DFT results

Task: estimate the HISS result for CrFeF6 (#148) (remark: not the ground state).
Answer: computed bandgap energy 5.28 eV

Q: What does DFT (PBEsol) give for SrNaN (#107)?
A: The formation energy from the elements is 0.22 eV per atom.

Task: estimate the MACE-MPA-0 (machine-learned potential) result for KLa2FeO6 (#148).
Answer: elastic stiffness coefficient c11 103.9 GPa, elastic stiffness coefficient c12 35.37 GPa, elastic stiffness coefficient c13 -0.99 GPa, elastic stiffness coefficient c33 75.62 GPa and elastic stiffness coefficient c44 6.02 GPa

Q: What does HSE06 hybrid DFT give for Cu6Zn2N (P4/mmm)?
A: The formation energy from the elements is 0.12 eV per atom.

Q: What does DFT (PBEsol) give for Mg2ScPd2 (#12) (+0.8% axial strain in the [001] direction)?
A: The maximum first-shell bond length around magnesium is 3.401 Å and the mean transverse normal strain is -0.371 %.

Task: estimate the DFT (PBEsol) result for Hg3S2Te (#44).
Answer: formation energy from the elements -0.16 eV per atom

Q: What does HSE06 hybrid DFT give for PtPd6Au (#225) (remark: without LO-TO splitting)?
A: The highest-frequency Γ mode without LO–TO splitting is 222 cm-1.

Task: estimate the DFT (PBEsol) result for BaAu2SiTe3Se (P1) (remark: without LO-TO splitting).
Answer: highest-frequency Γ mode without LO–TO splitting 375 cm-1